Computed values

monoclinic hafnium oxide (No. 14), nearest-neighbor N_i–N_i pair, charge +1, spin 1/2, about C1 symmetry, nucleus: Hf with 7 O at 2.08 to 2.30 Å and 1 N at 2.39 Å, 3.27 Å from the atom with the most spin / PBEsol on HSE06 geometries (remark: this charge is never the stable one; the isotropic part lacks core polarization) / ¹⁷⁷Hf isotropic hyperfine parameter a_iso -4.21 MHz / axial hyperfine constant b of hafnium-177 with A∥ = a + 2b 1.55 MHz